{"formula": "NaSiB6", "sg": "No. 63", "xc": "HSE06 hybrid DFT", "calculated least direct gap [eV]": 3.04}
{"formula": "TlAl3As4", "sg": "No. 31", "xc": "r2SCAN+rVV10", "net magnetic moment [μB per atom]": 0.00}
{"formula": "SrW4C4", "sg": "No. 87", "xc": "r2SCAN meta-GGA", "shear modulus [GPa]": 86, "Young's modulus [GPa]": 227}
{"formula": "Rb6Ni5O9(O2)", "sg": "P-1", "xc": "r2SCAN+U", "calculated band gap [eV]": 0.92}